Simulation summary

crystal; system; theory; remark; acid dissociation constant (pKa) at 25 °C
reaction [Cr(SO₄)(H₂O)₅]⁺(aq) ⇌ [Cr(SO₄)(OH)(H₂O)₄](aq) + H⁺(aq); ligand, in any protonation state: sulfate; PBE0-D3(BJ)/SMD//B3LYP-D4 with 12 explicit outer waters; "the same calculation in ωB97M-V/SMD missed its lab check; the method's mean absolute error on like measurements is 2.2 log units; a structure keeps a stray imaginary mode"; 5.5